First-principles data

Crystal  Symmetry  Case  Functional  Remark  Result
Be-substituted rocksalt MgO (2 Be_Mg per 16-f.u. cell)  -  one special quasirandom structure, stress-free  HSE06 on r²SCAN+rVV10 geometries  not checked against measurements  energy with respect to 0.875 rock-salt MgO + 0.125 wurtzite BeO 183.0 meV per formula unit
clean Ge(100)-p(2×2) with buckled dimers  -  Cl atom (bonded to Ge of the surface; one of 2 alike) of reacted Cl2 (split into 2 × Cl (on Ge)), adsorbed at an areal density of 0.78/nm²  r²SCAN ΔSCF on r²SCAN+rVV10 geometries  other products may be lower  binding energy Eb of the chlorine 2p3/2 level with respect to the vacuum level of the surface without adsorbates (calibrated to one measured line) 203.08 eV
gas-phase DEA channel Co(NH2)2 + e⁻ → Co(NH2) + NH2⁻  -  -  B2GP-PLYP-D3(BJ)//ωB97X-D3(BJ)  not checked against measurements  thermodynamic energy threshold E_thr at 0 K 3.11 eV
rutile-phase TiO2 containing 1 Y in place of Ti and 1 Cl in place of O per 8 formula units  -  lowest-energy config. found, zero-stress cell, s.g. Cm, ideal-rutile axes a ≤ b, monodomain, const. strain, 0 K  r²SCAN+rVV10 with PBEsol's Born charges and ε∞  this method missed its lab check; a very soft mode makes the permittivity uncertain along one axis; the cell is polar, so this may be a frozen ferroelectric's response; its symmetry isn't settled; undoped rutile TiO2 comes out much too soft  isotropic average of the static dielectric tensor 76.7; static relative permittivity along the a axis 93.5; total (electronic + ionic) dielectric constant along b 94.2; static k value in the c direction 42.4
Ta(CH3NCH2)* → Ta* + CH3NCH2* on the Al-terminated (110) surface of Al3Ta  -  -  harmonic transition-state theory on rev-vdW-DF2  this method missed its lab check on barriers  200 °C forward rate constant, log10(k/s⁻¹) -3.2; 300 °C forward rate constant, log10(k/s⁻¹) -0.2; 400 °C forward rate constant, log10(k/s⁻¹) 1.9; log10 of the site-normalized backward rate constant in s⁻¹ at unit coverages, 300 °C 9.6
amorphous In-Ga-Zn-O (In:Ga:Zn = 1:1:4)  -  O atom (neighbours Zn at 1.93 Å (which has 4 O), Zn at 1.94 Å (4 O), Zn at 1.94 Å (4 O), In at 2.16 Å (6 O)), no defects, quench #2  r²SCAN ΔSCF  not checked against measurements; a learned potential made the glass  core-electron binding energy shift ΔCEBE of O 1s from the O mean in the defect-free film -0.05 eV
amorphous In-Ga-Zn-O (In:Ga:Zn = 2:1:2)  -  O atom (bonded to 1 In and 2 Zn; 3.26 Å from the defect) at an O vacancy holding two H (charge +2; as one H on metal and a hydroxyl; the missing O was bonded to 1 In, 1 Ga and 2 Zn; nearest metals Zn at 1.8 Å, Zn at 2.0 Å, Ga at 2.2 Å, In at 2.9 Å and Zn at 3.3 Å)  LAK on r²SCAN geometries  such values missed their lab check; a learned potential made the glass  C_Q(¹⁷O) 3.73 MHz
otherwise H-covered Si(001)-2×1  -  reaction SiH3* + H* → SiH2* + H2(g) (elimination from an adsorbed fragment; the group's H leaves with the other site's H, and its Si atom bonds to that site) at neighbouring atoms of two dimers in one row (Si-SiH3 and Si-H), 2.36 nm² cell  HSE06-D3(BJ)//r²SCAN+rVV10  not checked against measurements  reaction energy to the separated products 1.30 eV; ΔE(ads. products), pre-desorption reaction energy 1.21 eV; energy needed to release the adsorbed product into the gas phase 0.08 eV
the gas-phase ion-pair formation e⁻ + 4-ClC6H4NH2 → C6H5ClN⁺ (SMILES [NH]c1ccc(Cl)cc1) + H⁻ + e⁻  -  parent molecule: 4-chloroaniline  r²SCAN-D4//ωB97X-D3(BJ)  not checked against measurements  thermodynamic energy threshold E_thr at 0 K 10.96 eV
amorphous In-Ga-Zn-O (In:Ga:Zn = 2:3:1)  -  Zn atom (neighbours O at 1.94, 1.97, 1.97 and 2.03 Å; nearest metal Zn at 2.74 Å; 4.12 Å from the defect) at an O vacancy (charge +1; the missing O was bonded to 1 In and 2 Ga; nearest metals Ga at 1.8 Å, In at 2.3 Å, Ga at 2.6 Å, Ga at 3.4 Å and Ga at 3.8 Å)  DFT (r2SCAN)  a learned potential made the glass; this form is never the stable one in HSE06  s-projected atomic spin population (PAW sphere) 0.007 electrons; p component of the local spin magnetization in the PAW sphere 0.005 electrons; d component of the site-projected spin magnetisation (PAW sphere) 0.000 electrons
MoOCl4(ads) → MoOCl3(ads) + Cl(ads) on Si-terminated Mo5Si3(110)  -  -  r²SCAN+rVV10//rev-vdW-DF2  this method puts whole depositions too far uphill; a bond is so stretched that an adsorbate may be little more than its pieces  reaction energy for separately adsorbed reactants and products -1.21 eV
gas-phase reaction Hf(tBu)(OMe)3 → HfH(OMe)3 + Me2C=CH2  -  -  r²SCAN-D4//PBE0-D3(BJ)  not checked against measurements  reaction enthalpy change, ΔH_rxn (298 K) 94.4 kJ/mol
bare Co(0001)  -  Si atom (bonded to 3 C and Cl) of intact adsorbed SiMe3Cl, coverage 1.19 per nm²  RPBE ΔSCF on r²SCAN+rVV10 geometries  its lab check passed, but had no case like this; at best metastable, as a reacted form is lower; the hole is probably overscreened in this small cell  Si 2p3/2 core-level binding energy relative to EF (calibrated against one experimental peak) 101.33 eV
non-crystalline Al2O3 with 7.2 surface OH groups per square nanometer  -  MoCl5 adsorbed on a full inhibitor layer of bis(dimethylamino)dimethylsilane (bound by SiMe2(NMe2)2 + H* → SiC4H12N* + C2H7N; 1.8 per nm²), less one molecule per cell,, in-plane cell area 1.11 nm²  transition-state theory on optB88-vdW//r²SCAN+rVV10  not checked against measurements; one patch of a glass that a learned potential made; the slab has a lower form; with estimated vibrations  Arrhenius activation energy for molecular desorption (400 °C) 1.75 eV; log10 of the first-order rate constant for molecular desorption in s⁻¹ at 250 °C 1.0; log10 of the first-order rate constant for molecular desorption in s⁻¹ at 400 °C 4.8; log10 of the first-order rate constant for molecular desorption in s⁻¹ at 550 °C 7.2
monoclinic P21/c HfO2 co-doped with Y (6.25%) and Nb (6.25%) on the cation sublattice  -  epitaxially strained to the (001) plane of the polar phase at -2% biaxial strain, in its own lowest-energy orientation, single Hf28Y2Nb2O64 SQS  HSE06 on r²SCAN+rVV10 geometries  not checked against measurements  theoretical energy gap (counting any defect levels) 4.70 eV
monoclinic hafnium oxide  P21/c  cadmium at the hafnium position, total magnetic moment 1 μB for q = -1 and 0 μB for q = -2  HISS  one charge is never the lowest (negative U); such values missed their lab check  E_rel (q = -1, from the q = -2 geometry) 1.21 eV; Huang–Rhys factor in charge state -1, starting from the geometry of charge state -2 38; ħω_eff, charge state q = -1, along the -1/-2 configuration coordinate 27 meV; E_rel (q = -2, from the q = -1 geometry) 1.44 eV; Huang–Rhys factor in charge state -2, starting from the geometry of charge state -1 43; ħω_eff, charge state q = -2, along the -1/-2 configuration coordinate 29 meV
gaseous GaF(OH)⁻  -  singlet, anion of: fluoro(hydroxo)gallium  ωB97X-D3(BJ)  -  gallium–fluorine distance 1.903 Å; gallium–oxygen distance 1.898 Å; θ_F-Ga-O 94 degrees
non-crystalline SiO2 with 4.1 surface OH groups per square nanometer  -  reaction [C2H3O2]* + MoOCl4 → Cl* + [C2H3O2]MoOCl3 at a full inhibitor layer of acetic acid (bound by AcOH + OH* → C2H3O2* + H2O; 3.4 per nm²), A = 1.45 nm², P = 10 Pa  transition-state theory on optB88-vdW//r²SCAN+rVV10  not checked against measurements; an unconfirmed saddle; one patch of a glass that a learned potential made; the slab has a lower form; with estimated vibrations  Ea(from adsorbed state, 400 °C) in the Arrhenius rate law 1.74 eV; log10 of the first-order rate constant for reaction of the adsorbed species, in s⁻¹, at 400 °C 0.2; log10 of the reverse rate constant in s⁻¹ at 400 °C 4.5; log10 of the reaction probability per surface collision at 400 °C -9.3
amorphous InGaZnO4 with 6.9 OH per nm²  -  reaction O-H* + O-Zr(NMe2)3* → (O)2Zr(NMe2)2* + HNMe2 (later ligand exchange; following O-H* + Zr(NMe2)4 → O-Zr(NMe2)3* + HNMe2; the grafted Zr is bonded to one O and one OH of the surface), 1.16 nm² cell  HSE06-D3(BJ)//r²SCAN+rVV10  not checked against measurements; may be largely strain; one patch of a glass that a learned potential made; other bonds change too  reaction energy to the separated products 0.06 eV; ΔE(ads. products), pre-desorption reaction energy -0.83 eV; energy needed to release the adsorbed product into the gas phase 0.89 eV
F-covered Ir(111) at a coverage of 11.8 F atoms/nm², starting from the clean surface  -  reaction F(g) → F(surface), 0.76 nm² slab cell  r²SCAN+rVV10  this method missed its lab check  integral reaction energy at this coverage, averaged from zero coverage -3.48 eV
reaction Ru(acac)2(CO)2(g) + 18 H2O(g) → Ru(s) + 12 CO2(g) + 25 H2(g)  -  acac: acetylacetonate  rev-vdW-DF2  this method missed its lab check, putting depositions too far uphill  ΔE_elec of reaction 9.39 eV; reaction Gibbs energy at 200 °C with all gaseous species at partial pressures of 1 bar -4.68 eV; reaction Gibbs energy at 300 °C with all gaseous species at partial pressures of 1 bar -6.66 eV; reaction Gibbs energy at 400 °C with all gaseous species at partial pressures of 1 bar -8.70 eV
amorphous In-Ga-Zn oxide (In:Ga:Zn = 1:3:6)  -  H atom (neighbours Ga at 1.56 Å (which has 3 O); nearest O at 2.71 and 2.74 Å) at an O vacancy holding one H (charge -1; as H on metal; the missing O was bonded to 1 Ga and 3 Zn; nearest metals Ga at 1.7 Å, Zn at 2.0 Å, Zn at 2.7 Å, Zn at 3.1 Å and Zn at 3.2 Å)  DFT (r2SCAN)  such values missed their lab check, which had only other elements; a learned potential made the glass; it may ionize in a larger cell; metals trap two of the electrons, and in HSE06 such forms are almost never as stable as charge +1  NQCC C_Q for ²H 0.072 MHz; electric field gradient asymmetry parameter 0.07
heavily germanium-doped In2O3 (Ia-3) with 6.25% indium-site substitution (1.9×10²¹ cm⁻³)  -  periodic supercell, dopant charge state q = 0, site next to 6 O, undoped r2SCAN cell parameters, site point group -3, SOC not included  HSE06 on r²SCAN geometries  not checked against measurements; another form is close in energy, and other methods may prefer it  penetration of the Fermi level into the conduction band 1.786 eV
gas-phase ion-pair formation e⁻ + CuH(dmap) → CuH⁻ + dmap⁺ (rearranged) + e⁻  -  dmap: 1-dimethylamino-2-propoxo  PBE0-D3(BJ)//ωB97X-D3(BJ)  not checked against measurements  thermodynamic energy threshold E_thr at 0 K 7.11 eV